r²SCAN+rVV10 run on one H atom on free-standing monolayer h-BN, 21.8° tilt grain boundary (pentagons and heptagons, B–B bonds), incident from the upper side and resting where it lands, relaxed defect with inequivalent faces (remark: the gap may be that of the cell's other boundary) finished: computed electronic bandgap at the Gamma point (periodic sheet, 96 atoms) = 1.63 eV